hexagonal CrMo3N4 (11-20) surface (P-6m2), 5.6 Å thin film | SevenNet-l3i5 (machine-learned potential) | E_surf: 1.9 J/m^2
tetragonal PbSe5Sn4 (110) surface (I4/mmm), 9.0 Å thin film | LDA | electron affinity: 4.1 eV
tetrataenite (FeNi), (110) slab, 3.5 Å thin film | r2SCAN | magnetization M: 1.9 μ_B/atom
rhombohedral ordered In0.5Al0.5As0.5Sb0.5 (R3m) | PBE (remark: doubtful) | DOS within ~0.2 eV of E_F: 0.040 states/eV per atom
zinc-blende SiGe (F-43m), (110) surface, 7.8 Å film, hydrogen-capped | rSCAN | ionization potential: 4.8 eV
CoCu2, (001) film, about 11 Å thick, with Ag for the outermost Cu | BLYP | vacuum work function: 4.4 eV
trigonal MoPRu (P31m), neutral hydrogen interstitial defect (H_{i}), 27-atom cell, μ_i = μ_i(pure element) | PBE | formation energy: 0.6 eV
rhombohedral FeSbSe3 (R3), neutral copper interstitial defect (Cu_{i}), 30-atom cell, μ_i = μ_i(pure element) | PBEsol | formation energy: 0.5 eV